DFT results

With PET-OMat-S (machine-learned potential), we obtain for WTi₃Se₂Te₆ (P3m1) (remark: doubtful: it includes the strain energy of another functional's geometry) a heat of formation of -0.56 eV/atom.
With LDA, we obtain for L12-ordered CrPt₃ a theoretical energy band gap of 0.00 eV.